Simulation summary

crystal; symmetry; case; method; result
Ba3PbSn2O9; P-3m1; -; HSE06 hybrid DFT; "computed widest DOS gap near the Fermi level E_F 1.334 eV; computed energy separation between the highest filled and lowest empty states 1.334 eV"
Al₅N₃As₂; #5; -; r2SCAN meta-GGA; electron band mass 0.30 m_e
Zr₂Ir₆B; #225; (1 1 1) surface plane, 18.6 Å film; rev-vdW-DF2; vacuum work function 5.50 eV
Cd4ZnS3Se2; Cm; (010) surface, 4.1 Å film; vdW-DF-cx; ionization energy 5.96 eV
YPtAl; #62; -; r2SCAN meta-GGA; "a-axis length 6.929 Å; lattice parameter b 4.409 Å; c 7.699 Å; mass density 8.782 g cm⁻³; average nearest-neighbour interatomic distance 2.686 Å; minimum distance between any two atoms 2.594 Å"
In₃SbS₆; #11; (0 1 0) surface plane, 5.8 Å film; rMS-RPBEl; EA 4.61 eV
SrAgTeBr; #129; -; HSE06 hybrid DFT; computed bandgap 1.95 eV
NaAgTl₂F₆; #146; Br_F (2-fold site), 1 in 18; r2SCAN meta-GGA; substitution energy 1.70 eV
Sc₄Zr₃TiCo₈; #221; -; SevenNet-0 (machine-learned potential); incompressibility 142 GPa
SnGe₆S₃Te₄; #8; I_S (next to 3 Ge), 1 in 6; vdW-DF2; computed energy separation between the highest filled and lowest empty states 0.000 eV
AlIn5Ga6O18; P1; -; r2SCAN meta-GGA; E_f -1.95 eV atom⁻¹
Ba₂Pt₅Ga₄; #69; -; HSE06 hybrid DFT; electronic density of states near the Fermi level (within about 0.4 eV) 0.305 states/eV per atom
MnAsSe₂S₂; #2; -; rev-vdW-DF2; cell volume per atom 20.4 Å3/atom
LiCu₂TaSe₃S; #8; -; WC; enthalpy of mixing ΔH_mix from the P4̄2m end members LiCu₂TaSe₄ and LiCu₂TaS₄ -3.093 meV per atom
V₅Al₃; #119; (1 0 0) surface plane, 5.5 Å film; HSEsol; electronic density of states near the Fermi level (within about 0.2 eV) 0.688 states/eV per atom
Na3NbS2Se2; Fmm2; neutral Nb vacancy, 32-atom cell; r2SCAN meta-GGA; "total magnetization of the cell 1 μB; maximum spin magnetic moment on a single atom 0.402 μB"